Relaxed structures from a DFT study of Ir on Si's site at the 90° Shockley partial in Si (Fd-3m)

They can include metastable forms and reference structures, such as a clean host or a free molecule. Learned potentials proposed many of the starting structures, and made any amorphous part.

The defect in the dipole's cell (IrSi575, charge -1), relaxed in r2SCAN:
576
Lattice="18.8433 -18.9121 -0.0004 21.0148 18.9121 -0.0003 0 0 15.3992" pbc="T T T"
Si 16.435 -13.012 0.041
Si 23.083 -12.988 0.044
Si 18.652 -12.216 0.035
Si 25.256 -12.149 0.037
Si 11.926 -9.871 0.03
Si 14.163 -9.062 -0.002
Si 7.477 -6.663 0.05
Si 9.707 -5.792 0.046
Si 32.933 6.637 0.045
Si 26.257 9.053 0.003
Si 28.498 9.848 0.033
Si 15.158 12.188 0.011
Si 21.752 12.211 0.03
Si 17.331 13.02 0.019
Si 23.968 12.998 0.043
Si 21 -16.152 0.095
Si 16.513 -15.374 0.077
Si 9.698 -3.375 0.066
Si 5.064 -2.749 0.104
Si 37.849 -0.4 0.136
Si 35.538 0.363 0.128
Si 35.306 2.729 0.07
Si 8.647 2.899 0.128
Si 30.72 3.314 0.051
Si 4.335 3.57 0.099
Si 30.713 5.749 0.051
Si 17.22 15.376 0.055
Si 23.867 15.358 0.082
Si 19.402 16.166 0.074
Si 2.47 0.401 0.181
Si 4.731 -0.393 0.255
Si 9.093 0.62 0.53
Si 31.165 -0.348 0.705
Si 11.364 0.629 1.424
Si 28.961 -0.599 1.59
Si 15.75 -0.398 1.695
Si 26.424 -3.597 1.826
Si 13.152 -3.478 1.824
Si 19.906 -3.544 1.834
Si 28.627 -2.899 1.809
Si 15.454 -2.744 1.822
Si 22.142 -2.737 1.829
Si 22.397 -0.385 1.79
Si 18.015 0.39 1.761
Si 24.644 0.411 1.759
Si 18.289 2.74 1.817
Si 11.776 2.912 1.784
Si 20.525 3.546 1.835
Si 13.991 3.598 1.803
Si 14.053 5.938 1.84
Si 15.291 -9.848 1.928
Si 21.942 -9.85 1.918
Si 28.525 -9.785 1.864
Si 17.523 -9.06 1.917
Si 24.138 -9.041 1.909
Si 30.743 -6.765 1.854
Si 17.561 -6.696 1.877
Si 24.161 -6.699 1.873
Si 13.086 -5.86 1.879
Si 19.794 -5.903 1.871
Si 26.364 -5.929 1.852
Si 32.894 -5.888 1.907
Si 32.82 -3.522 1.907
Si 24.962 2.755 1.85
Si 27.256 3.498 1.866
Si 20.633 5.906 1.868
Si 27.331 5.871 1.904
Si 16.259 6.706 1.861
Si 22.867 6.697 1.882
Si 9.687 6.808 1.859
Si 16.279 9.053 1.891
Si 22.9 9.06 1.915
Si 11.908 9.827 1.861
Si 25.132 9.846 1.931
Si 18.475 9.859 1.906
Si 18.434 12.216 1.937
Si 17.671 -16.151 2.005
Si 19.873 -15.358 2.009
Si 13.081 -13.031 1.976
Si 19.775 -13.001 1.965
Si 15.308 -12.22 1.963
Si 21.974 -12.204 1.961
Si 10.813 -9.036 1.956
Si 10.828 -6.629 1.959
Si 6.321 -5.889 1.978
Si 6.247 -3.516 2.014
Si 34.985 -2.74 2.003
Si 8.468 -2.65 2.026
Si 31.938 2.659 2.045
Si 5.437 2.771 2.033
Si 34.164 3.509 2.005
Si 7.566 3.665 2.039
Si 7.509 5.998 1.967
Si 29.596 6.614 1.96
Si 29.609 9.021 1.961
Si 25.108 12.217 1.962
Si 20.634 13.006 1.956
Si 20.524 15.363 1.992
Si 22.723 16.153 2.009
Si 1.375 -0.401 2.083
Si 38.96 0.397 2.057
Si 34.602 -0.399 2.164
Si 5.808 0.423 2.199
Si 8.087 -0.311 2.387
Si 32.34 0.342 2.514
Si 12.379 -0.305 3.421
Si 27.988 0.326 3.541
Si 14.676 0.404 3.597
Si 29.647 -3.739 3.744
Si 25.42 -2.742 3.744
Si 12.029 -2.648 3.741
Si 19.081 -0.401 3.702
Si 25.717 -0.393 3.661
Si 21.331 0.409 3.72
Si 14.999 2.75 3.721
Si 17.224 3.534 3.745
Si 10.772 3.761 3.734
Si 18.637 -9.845 3.847
Si 25.225 -9.824 3.839
Si 14.168 -9.054 3.849
Si 20.851 -9.051 3.839
Si 27.423 -9.046 3.794
Si 14.2 -6.672 3.809
Si 20.885 -6.692 3.802
Si 27.427 -6.727 3.779
Si 29.645 -6.044 3.774
Si 16.455 -5.905 3.798
Si 23.099 -5.888 3.794
Si 16.556 -3.541 3.754
Si 23.201 -3.532 3.762
Si 18.819 -2.753 3.757
Si 28.38 2.667 3.781
Si 21.605 2.76 3.765
Si 23.864 3.552 3.777
Si 17.327 5.89 3.777
Si 23.968 5.914 3.81
Si 10.779 6.067 3.772
Si 12.998 6.746 3.769
Si 19.541 6.696 3.795
Si 26.221 6.684 3.829
Si 13.002 9.068 3.785
Si 19.573 9.056 3.824
Si 21.788 9.848 3.842
Si 15.191 9.865 3.805
Si 15.153 12.211 3.825
Si 20.999 -16.153 3.939
Si 16.549 -15.353 3.931
Si 16.451 -12.993 3.893
Si 23.079 -12.992 3.892
Si 18.666 -12.205 3.887
Si 25.252 -12.158 3.886
Si 11.928 -9.856 3.883
Si 7.476 -6.657 3.9
Si 9.708 -5.791 3.896
Si 9.697 -3.373 3.916
Si 31.773 -2.859 3.911
Si 5.068 -2.749 3.948
Si 35.351 2.758 3.941
Si 30.718 3.381 3.933
Si 4.333 3.567 3.945
Si 30.71 5.795 3.907
Si 32.945 6.657 3.899
Si 26.253 9.062 3.858
Si 28.495 9.856 3.884
Si 21.756 12.209 3.873
Si 17.34 13.007 3.869
Si 23.971 12.998 3.89
Si 17.239 15.358 3.916
Si 23.872 15.358 3.925
Si 19.417 16.163 3.927
Si 37.941 -0.392 4.018
Si 2.475 0.401 4.009
Si 8.645 2.899 3.977
Si 4.734 -0.393 4.091
Si 35.684 0.403 4.063
Si 31.313 -0.608 4.433
Si 9.088 0.619 4.381
Si 11.359 0.628 5.273
Si 29.057 -0.606 5.361
Si 15.751 -0.396 5.551
Si 22.414 -0.385 5.641
Si 18.016 0.393 5.625
Si 24.671 0.408 5.609
Si 11.774 2.911 5.633
Si 28.52 -9.797 5.716
Si 30.741 -6.785 5.705
Si 17.562 -6.693 5.729
Si 24.168 -6.692 5.723
Si 13.088 -5.856 5.73
Si 19.795 -5.901 5.724
Si 26.373 -5.922 5.701
Si 26.436 -3.584 5.672
Si 13.153 -3.474 5.676
Si 19.905 -3.542 5.689
Si 28.65 -2.897 5.653
Si 15.455 -2.742 5.674
Si 22.141 -2.735 5.685
Si 18.287 2.743 5.673
Si 24.971 2.755 5.697
Si 20.522 3.548 5.693
Si 27.27 3.493 5.711
Si 13.989 3.599 5.653
Si 14.051 5.939 5.69
Si 20.631 5.909 5.722
Si 16.259 6.704 5.698
Si 22.864 6.7 5.739
Si 9.683 6.799 5.71
Si 16.282 9.048 5.719
Si 11.904 9.811 5.711
Si 13.089 -13.02 5.829
Si 19.786 -12.993 5.818
Si 15.317 -12.213 5.814
Si 21.983 -12.198 5.812
Si 15.294 -9.842 5.779
Si 21.948 -9.844 5.769
Si 17.526 -9.057 5.769
Si 10.816 -9.027 5.81
Si 24.144 -9.036 5.76
Si 10.829 -6.622 5.811
Si 32.922 -5.982 5.778
Si 6.318 -5.887 5.831
Si 32.866 -3.652 5.807
Si 27.335 5.871 5.75
Si 7.504 5.992 5.818
Si 29.594 6.636 5.818
Si 29.609 9.037 5.813
Si 22.897 9.064 5.769
Si 18.48 9.849 5.752
Si 25.129 9.85 5.786
Si 18.447 12.201 5.782
Si 25.105 12.22 5.815
Si 20.645 12.999 5.802
Si 20.545 15.354 5.837
Si 17.697 -16.14 5.861
Si 19.892 -15.349 5.861
Si 6.243 -3.514 5.866
Si 34.995 -2.761 5.854
Si 8.465 -2.649 5.877
Si 1.432 -0.4 5.935
Si 39.053 0.416 5.913
Si 31.957 2.654 5.885
Si 5.43 2.768 5.883
Si 34.18 3.52 5.86
Si 7.561 3.66 5.889
Si 22.739 16.15 5.857
Si 34.63 -0.413 6.017
Si 5.792 0.419 6.051
Si 8.078 -0.311 6.237
Si 32.346 0.315 6.248
Si 12.373 -0.304 7.271
Si 28.079 0.323 7.371
Si 14.668 0.406 7.446
Si 25.782 -0.39 7.498
Si 27.423 -9.048 7.644
Si 27.429 -6.728 7.629
Si 29.648 -6.052 7.622
Si 23.107 -5.882 7.645
Si 29.656 -3.748 7.594
Si 16.559 -3.539 7.607
Si 23.215 -3.525 7.612
Si 18.823 -2.751 7.612
Si 25.439 -2.733 7.593
Si 12.026 -2.648 7.592
Si 19.103 -0.4 7.559
Si 21.367 0.405 7.583
Si 28.405 2.67 7.624
Si 14.996 2.751 7.571
Si 21.615 2.759 7.616
Si 17.218 3.543 7.596
Si 23.876 3.544 7.63
Si 10.77 3.759 7.585
Si 17.321 5.901 7.628
Si 10.777 6.064 7.624
Si 12.995 6.745 7.622
Si 19.538 6.699 7.648
Si 13 9.067 7.641
Si 16.459 -12.988 7.745
Si 23.079 -12.993 7.745
Si 18.673 -12.201 7.738
Si 25.252 -12.158 7.738
Si 11.932 -9.85 7.734
Si 18.642 -9.841 7.699
Si 25.226 -9.824 7.69
Si 14.171 -9.05 7.701
Si 20.856 -9.047 7.691
Si 14.202 -6.669 7.661
Si 20.892 -6.688 7.653
Si 16.457 -5.902 7.65
Si 9.706 -5.79 7.748
Si 23.973 5.908 7.661
Si 26.227 6.676 7.681
Si 19.57 9.057 7.679
Si 26.255 9.057 7.709
Si 15.209 9.809 7.655
Si 21.785 9.851 7.696
Si 28.495 9.855 7.74
Si 15.193 12.132 7.675
Si 21.752 12.211 7.729
Si 17.358 12.987 7.714
Si 23.968 12.999 7.745
Si 20.999 -16.153 7.799
Si 16.561 -15.347 7.783
Si 7.474 -6.657 7.753
Si 9.695 -3.373 7.767
Si 31.798 -2.915 7.752
Si 5.065 -2.748 7.805
Si 38.009 -0.395 7.837
Si 35.369 2.761 7.791
Si 8.642 2.898 7.828
Si 30.736 3.394 7.77
Si 4.333 3.566 7.8
Si 30.719 5.804 7.751
Si 32.953 6.664 7.752
Si 17.271 15.337 7.752
Si 23.868 15.359 7.784
Si 19.441 16.155 7.767
Si 2.47 0.4 7.888
Si 35.786 0.414 7.857
Si 4.731 -0.393 7.958
Si 31.349 -0.65 8.189
Si 9.084 0.619 8.231
Si 11.356 0.628 9.124
Si 29.136 -0.596 9.224
Si 15.746 -0.396 9.396
Si 26.454 -3.574 9.523
Si 13.15 -3.476 9.526
Si 19.918 -3.538 9.54
Si 28.67 -2.878 9.497
Si 15.452 -2.743 9.523
Si 22.159 -2.731 9.539
Si 22.477 -0.386 9.501
Si 18.009 0.396 9.465
Si 24.769 0.394 9.484
Si 18.286 2.747 9.519
Si 24.991 2.747 9.548
Si 11.772 2.91 9.484
Si 20.524 3.55 9.54
Si 13.987 3.597 9.504
Si 14.05 5.937 9.542
Si 15.299 -9.839 9.63
Si 21.949 -9.843 9.621
Si 28.521 -9.793 9.568
Si 17.53 -9.054 9.62
Si 24.146 -9.032 9.611
Si 30.74 -6.77 9.564
Si 17.568 -6.69 9.58
Si 24.176 -6.687 9.574
Si 32.95 -6.052 9.602
Si 13.086 -5.858 9.581
Si 19.802 -5.897 9.575
Si 26.382 -5.913 9.551
Si 32.928 -3.746 9.596
Si 27.288 3.474 9.565
Si 20.63 5.909 9.571
Si 27.344 5.856 9.6
Si 16.258 6.702 9.561
Si 22.864 6.699 9.587
Si 9.684 6.802 9.562
Si 16.282 9.045 9.593
Si 22.897 9.063 9.618
Si 11.901 9.822 9.568
Si 25.13 9.847 9.636
Si 18.478 9.851 9.609
Si 18.442 12.205 9.647
Si 17.681 -16.15 9.723
Si 19.88 -15.355 9.717
Si 13.1 -13.015 9.68
Si 19.78 -12.997 9.672
Si 15.323 -12.208 9.666
Si 21.979 -12.199 9.665
Si 10.815 -9.033 9.662
Si 10.828 -6.626 9.661
Si 6.318 -5.888 9.683
Si 6.243 -3.515 9.718
Si 35.026 -2.785 9.676
Si 8.465 -2.65 9.729
Si 31.974 2.692 9.72
Si 5.434 2.769 9.736
Si 34.196 3.528 9.714
Si 7.563 3.662 9.741
Si 7.506 5.994 9.669
Si 29.603 6.616 9.677
Si 29.611 9.024 9.665
Si 25.105 12.218 9.666
Si 20.639 13.002 9.66
Si 20.532 15.358 9.703
Si 22.728 16.152 9.717
Si 1.394 -0.4 9.81
Si 34.784 -0.421 9.791
Si 32.573 0.382 9.813
Si 38.992 0.399 9.808
Si 5.8 0.421 9.907
Si 8.082 -0.312 10.091
Si 12.374 -0.305 11.12
Si 14.669 0.405 11.295
Si 12.026 -2.648 11.442
Si 19.093 -0.4 11.393
Si 25.908 -0.404 11.386
Si 28.287 0.282 11.352
Si 21.353 0.406 11.404
Si 14.996 2.75 11.421
Si 17.219 3.54 11.448
Si 10.771 3.759 11.435
Si 25.237 -9.809 11.54
Si 20.854 -9.049 11.542
Si 27.434 -9.024 11.495
Si 14.199 -6.675 11.51
Si 20.896 -6.689 11.504
Si 27.451 -6.697 11.481
Si 29.665 -5.98 11.481
Si 16.454 -5.906 11.498
Si 23.114 -5.879 11.497
Si 29.677 -3.653 11.467
Si 16.557 -3.542 11.454
Si 23.233 -3.523 11.464
Si 31.89 -2.967 11.498
Si 18.819 -2.751 11.455
Si 25.465 -2.73 11.453
Si 28.437 2.653 11.472
Si 21.616 2.758 11.459
Si 23.88 3.543 11.473
Si 17.323 5.897 11.484
Si 23.974 5.907 11.507
Si 10.777 6.065 11.474
Si 12.996 6.745 11.472
Si 19.538 6.699 11.499
Si 26.23 6.671 11.526
Si 12.999 9.067 11.491
Si 19.57 9.058 11.533
Si 15.2 9.831 11.524
Si 21.785 9.851 11.547
Si 21.001 -16.151 11.649
Si 16.524 -15.371 11.639
Si 16.442 -13.008 11.6
Si 23.084 -12.987 11.595
Si 18.659 -12.212 11.591
Si 25.257 -12.148 11.588
Si 11.93 -9.864 11.584
Si 18.637 -9.849 11.55
Si 14.166 -9.058 11.552
Si 7.475 -6.66 11.602
Si 9.706 -5.791 11.598
Si 9.696 -3.374 11.617
Si 30.73 5.758 11.603
Si 32.946 6.647 11.603
Si 26.256 9.053 11.556
Si 28.497 9.851 11.588
Si 15.172 12.162 11.562
Si 21.752 12.211 11.581
Si 17.341 13.002 11.575
Si 23.967 12.998 11.595
Si 17.233 15.353 11.631
Si 23.867 15.358 11.636
Si 19.41 16.16 11.633
Si 5.064 -2.749 11.655
Si 31.97 -0.666 11.749
Si 37.895 -0.4 11.74
Si 2.471 0.402 11.738
Si 35.326 2.72 11.665
Si 8.645 2.898 11.678
Si 30.756 3.331 11.665
Si 4.335 3.571 11.65
Si 4.731 -0.393 11.807
Si 35.608 0.353 11.832
Si 9.088 0.619 12.082
Si 11.359 0.628 12.974
Si 15.749 -0.397 13.243
Si 22.437 -0.388 13.318
Si 18.013 0.393 13.31
Si 24.709 0.394 13.277
Si 11.775 2.911 13.334
Si 28.52 -9.792 13.416
Si 30.731 -6.772 13.409
Si 17.555 -6.707 13.427
Si 24.194 -6.67 13.425
Si 13.086 -5.859 13.429
Si 19.79 -5.908 13.42
Si 26.404 -5.879 13.405
Si 13.151 -3.477 13.374
Si 19.907 -3.546 13.382
Si 26.511 -3.53 13.378
Si 28.725 -2.756 13.391
Si 15.453 -2.743 13.371
Si 22.146 -2.737 13.377
Si 29.354 -0.447 13.361
Si 18.288 2.743 13.368
Si 24.989 2.743 13.389
Si 20.525 3.548 13.385
Si 27.292 3.468 13.405
Si 13.99 3.598 13.353
Si 14.052 5.938 13.392
Si 20.632 5.908 13.419
Si 27.345 5.85 13.445
Si 16.258 6.706 13.414
Si 22.866 6.698 13.434
Si 9.683 6.803 13.41
Si 16.279 9.051 13.449
Si 11.898 9.822 13.412
Si 19.782 -12.996 13.52
Si 15.272 -12.262 13.514
Si 21.982 -12.194 13.513
Si 15.275 -9.877 13.479
Si 21.956 -9.837 13.47
Si 17.51 -9.076 13.468
Si 10.814 -9.036 13.509
Si 24.154 -9.019 13.461
Si 10.828 -6.628 13.509
Si 32.908 -5.977 13.486
Si 6.319 -5.889 13.531
Si 32.858 -3.648 13.51
Si 34.962 -2.71 13.54
Si 34.053 5.803 13.527
Si 7.506 5.995 13.518
Si 29.607 6.607 13.515
Si 29.612 9.016 13.51
Si 22.898 9.062 13.467
Si 25.131 9.846 13.483
Si 18.476 9.856 13.461
Si 18.436 12.211 13.497
Si 25.106 12.217 13.514
Si 20.635 13.003 13.51
Si 17.679 -16.15 13.566
Si 19.878 -15.353 13.564
Si 6.244 -3.516 13.567
Si 8.465 -2.65 13.578
Si 38.991 0.4 13.644
Si 31.842 2.313 13.605
Si 5.435 2.769 13.585
Si 34.046 3.395 13.556
Si 7.564 3.662 13.59
Si 20.526 15.358 13.55
Si 22.724 16.151 13.565
Si 1.392 -0.402 13.653
Si 34.251 -0.412 13.679
Si 5.8 0.421 13.755
Si 8.083 -0.311 13.94
Ir 31.743 -0.039 13.881
Si 12.378 -0.306 14.969
Si 27.956 0.326 15.121
Si 14.672 0.404 15.143
Si 19.093 -0.403 15.24
Si 25.704 -0.397 15.224
Si 21.351 0.405 15.249
Si 27.432 -9.026 15.343
Si 20.886 -6.696 15.349
Si 27.447 -6.7 15.329
Si 29.665 -6 15.328
Si 16.452 -5.908 15.346
Si 23.101 -5.888 15.341
Si 29.685 -3.685 15.301
Si 16.556 -3.544 15.302
Si 23.21 -3.534 15.305
Si 18.819 -2.754 15.303
Si 25.432 -2.743 15.29
Si 12.028 -2.648 15.29
Si 14.998 2.749 15.27
Si 21.614 2.757 15.307
Si 17.222 3.538 15.296
Si 23.876 3.542 15.315
Si 10.773 3.762 15.285
Si 17.324 5.895 15.333
Si 10.779 6.068 15.322
Si 12.997 6.748 15.32
Si 19.539 6.698 15.347
Si 12.999 9.07 15.336
Si 18.631 -9.854 15.396
Si 25.235 -9.812 15.389
Si 20.847 -9.054 15.387
Si 14.198 -6.678 15.357
Si 31.761 -2.663 15.357
Si 28.374 2.656 15.356
Si 23.975 5.906 15.353
Si 26.23 6.672 15.37
Si 19.57 9.058 15.38
Si 15.194 9.85 15.375
Si 21.786 9.851 15.395
